Calculated properties

Calculations on EuMg<sub>2</sub>F<sub>6</sub> (P4/mmm, no. 123) with DFT (r2SCAN) yield a density of 4.27 g/cm³, an energy above competing phases of 37 meV/atom and a cohesive energy of 5.09 eV/atom.

With HSEsol, we obtain for BaCd2Sb2 (I4/mmm) a density of 6.72 g/cm³.

Calculations on CuVI3 (R-3c) with DFT (PBE) yield a density of 5.49 g/cm³, an energy above competing phases of 176 meV/atom and a cohesive energy of 2.80 eV/atom.

Calculations on Rb<sub>7</sub>CuF<sub>9</sub> (P4/mmm, no. 123) with DFT (r2SCAN) yield a density of 4.03 g/cm³, an energy above competing phases of 15 meV/atom, a cohesive energy of 3.72 eV/atom and a states at Fermi level of 0.06 per eV per atom.

Calculations on MnTiO<sub>4</sub> (I4<sub>1</sub>/a, no. 88) with r2SCAN+U yield a density of 4.68 g/cm³ and an energy above competing phases of 19 meV/atom.

With DFT (PBE), we obtain for Ba<sub>3</sub>V<sub>2</sub>S<sub>8</sub> (R-3m, no. 166) (without spin polarization) a density of 3.18 g/cm³ and a cohesive energy of 4.36 eV/atom.

Calculations on SmMnC<sub>2</sub> (Amm2, no. 38) with DFT (r2SCAN) yield a density of 7.08 g/cm³, an energy above competing phases of -30 meV/atom and a states at Fermi level of 0.29 per eV per atom.

Calculations on MoRh<sub>3</sub> (Pm-3m, no. 221) with DFT (r2SCAN) yield a density of 11.96 g/cm³, a cohesive energy of 5.68 eV/atom and a states at Fermi level of 0.91 per eV per atom.

Calculations on orthorhombic barium bromide with r2SCAN+rVV10 yield a density of 4.90 g/cm³, an energy above competing phases of -844 meV/atom and a cohesive energy of 4.29 eV/atom. Experiment gives it a density of 4.78 g/cm³ (298 K) and a cohesive energy of 3.97 eV per atom.

Calculations on LiMnRuBr6 (P312) with r2SCAN+U+rVV10 yield a density of 4.94 g/cm³.

With DFT (r2SCAN), we obtain for LuWB<sub>4</sub> (Cmmm, no. 65) a density of 10.84 g/cm³, an energy above competing phases of 9 meV/atom, a cohesive energy of 6.81 eV/atom and a states at Fermi level of 0.05 per eV per atom.

With DFT (r2SCAN), we obtain for Fe<sub>3</sub>CuN (Pm-3m, no. 221) a density of 7.51 g/cm³, a cohesive energy of 4.54 eV/atom and a states at Fermi level of 0.628 per eV per atom.

Calculations on MnRuIrSb (F-43m, no. 216) with DFT (r2SCAN) yield a density of 12.74 g/cm³, an energy above competing phases of 128 meV/atom, a cohesive energy of 5.02 eV/atom and a states at Fermi level of 0.43 per eV per atom.

With DFT (PBE), we obtain for RhPS<sub>4</sub> (C2/m, no. 12) a density of 3.05 g/cm³, an energy above competing phases of 18 meV/atom and a cohesive energy of 3.93 eV/atom.

With r2SCAN+rVV10, we obtain for InAlP2 (Pna21) a density of 3.72 g/cm³, an energy above competing phases of 2 meV/atom and a cohesive energy of 3.91 eV/atom.

Calculations on Sr<sub>2</sub>MgReO<sub>6</sub> (C2/m, no. 12) with DFT (PBE) yield a density of 6.35 g/cm³, an energy above competing phases of -23 meV/atom, a cohesive energy of 5.60 eV/atom and a states at Fermi level of 0.38 per eV per atom.